r2SCAN meta-GGA gives Y2SnC (P63/mmc) a D(E) averaged from about 0.2 eV below to about 0.2 eV above EF of 0.295 states/eV per atom.